[r2SCAN meta-GGA] Pd5PtCu4 (No. 123): Pd 4d PDOS per atom integrated over occupied states = 9.4, centre of gravity of the occupied Pd 4d states with respect to the Fermi energy = -2.61 eV, Pt 5d PDOS per atom integrated over occupied states = 9.0, centre of gravity of the occupied Pt 5d states with respect to the Fermi energy = -3.03 eV, Cu 3d PDOS per atom integrated over occupied states = 9.8, centre of gravity of the occupied Cu 3d states with respect to the Fermi energy = -2.14 eV
[r2SCAN meta-GGA] alpha-LiNH2: N 2p PDOS per atom integrated over occupied states = 4.6, occupied N 2p band centre relative to the VBM = -2.45 eV, H 1s PDOS per atom integrated over occupied states = 0.4, occupied H 1s band centre relative to the VBM = -5.43 eV
[r2SCAN meta-GGA] Y2Cu3ZnGa4 (No. 115): Ga 4s PDOS per atom integrated over occupied states = 1.2, centre of gravity of the occupied Ga 4s states with respect to the Fermi energy = -6.70 eV, Ga 4p PDOS per atom integrated over occupied states = 2.7, centre of gravity of the occupied Ga 4p states with respect to the Fermi energy = -2.84 eV
[r2SCAN meta-GGA] In5Sn6 (No. 12): Sn 5p PDOS per atom integrated over occupied states = 2.4, centre of gravity of the occupied Sn 5p states with respect to the Fermi energy = -2.94 eV
[r2SCAN meta-GGA] SrPd2Al8 (No. 12): Pd 4d PDOS per atom integrated over occupied states = 9.3, centre of gravity of the occupied Pd 4d states with respect to the Fermi energy = -4.28 eV, Al 3p PDOS per atom integrated over occupied states = 2.2, centre of gravity of the occupied Al 3p states with respect to the Fermi energy = -3.41 eV
[r2SCAN meta-GGA] ordered Hf0.5Zr0.5Rh2Zn (No. 123): Zn 3d PDOS per atom integrated over occupied states = 10, centre of gravity of the occupied Zn 3d states with respect to the Fermi energy = -7.34 eV
[r2SCAN meta-GGA] alluaudite-type NaCdIn2(PO4)3: Cd 4d PDOS per atom integrated over occupied states = 10, occupied Cd 4d band centre relative to the VBM = -5.88 eV, In 5s PDOS per atom integrated over occupied states = 0.5, occupied In 5s band centre relative to the VBM = -6.18 eV, In 5p PDOS per atom integrated over occupied states = 0.7, occupied In 5p band centre relative to the VBM = -4.58 eV
[r2SCAN meta-GGA] Co3PtN (No. 221): Co 3d PDOS per atom integrated over occupied states = 7.6, centre of gravity of the occupied Co 3d states with respect to the Fermi energy = -2.78 eV, Pt 5d PDOS per atom integrated over occupied states = 9.2, centre of gravity of the occupied Pt 5d states with respect to the Fermi energy = -3.23 eV, N 2p PDOS per atom integrated over occupied states = 4.3, centre of gravity of the occupied N 2p states with respect to the Fermi energy = -6.88 eV
[r2SCAN meta-GGA] Tl2Ca4O6(CO3) (No. 44): Tl 6s PDOS per atom integrated over occupied states = 0.8, occupied Tl 6s band centre relative to the VBM = -5.28 eV, Tl 6p PDOS per atom integrated over occupied states = 0.8, occupied Tl 6p band centre relative to the VBM = -3.00 eV, C 2p PDOS per atom integrated over occupied states = 1.3, occupied C 2p band centre relative to the VBM = -6.88 eV
[r2SCAN meta-GGA] Fe4Ni15As (No. 123): Fe 3d PDOS per atom integrated over occupied states = 6.6, centre of gravity of the occupied Fe 3d states with respect to the Fermi energy = -3.87 eV, Ni 3d PDOS per atom integrated over occupied states = 8.8, centre of gravity of the occupied Ni 3d states with respect to the Fermi energy = -2.46 eV, As 4s PDOS per atom integrated over occupied states = 1.7, centre of gravity of the occupied As 4s states with respect to the Fermi energy = -12.62 eV
[r2SCAN+rVV10] ScAsS3 (Pnma): Sc 3d PDOS per atom integrated over occupied states = 1.6, As 4s PDOS per atom integrated over occupied states = 1.8, occupied As 4s band centre relative to the VBM = -10.32 eV, As 4p PDOS per atom integrated over occupied states = 2.6, S 3p PDOS per atom integrated over occupied states = 4.6, occupied S 3p band centre relative to the VBM = -2.42 eV
[r2SCAN meta-GGA] LaScCu10 (No. 47): Cu 3d PDOS per atom integrated over occupied states = 9.7, centre of gravity of the occupied Cu 3d states with respect to the Fermi energy = -3.24 eV
[r2SCAN+rVV10] C16H10ClCuN5O (P-1): Cu 3d PDOS per atom integrated over occupied states = 9.3, occupied Cu 3d band centre relative to the VBM = -2.60 eV, C 2p PDOS per atom integrated over occupied states = 2.6, occupied C 2p band centre relative to the VBM = -5.54 eV, O 2p PDOS per atom integrated over occupied states = 4.7, occupied O 2p band centre relative to the VBM = -4.25 eV
[r2SCAN meta-GGA] Ba2MgIn3Al4 (No. 115): Al 3p PDOS per atom integrated over occupied states = 2.4, centre of gravity of the occupied Al 3p states with respect to the Fermi energy = -2.59 eV
[r2SCAN meta-GGA] CaYPd4Al2 (No. 187): Y 4d PDOS per atom integrated over occupied states = 1.9, centre of gravity of the occupied Y 4d states with respect to the Fermi energy = -2.66 eV, Pd 4d PDOS per atom integrated over occupied states = 9.4, centre of gravity of the occupied Pd 4d states with respect to the Fermi energy = -3.42 eV, Al 3p PDOS per atom integrated over occupied states = 2.2, centre of gravity of the occupied Al 3p states with respect to the Fermi energy = -2.99 eV
[r2SCAN meta-GGA] TmPS (Pnma): Tm 5d PDOS per atom integrated over occupied states = 2.0, P 3p PDOS per atom integrated over occupied states = 3.5, S 3p PDOS per atom integrated over occupied states = 4.7, occupied S 3p band centre relative to the VBM = -3.07 eV